When BeHgZn2S4 (R3m) is calculated with BEEF-vdW, the bulk modulus B is 64 GPa.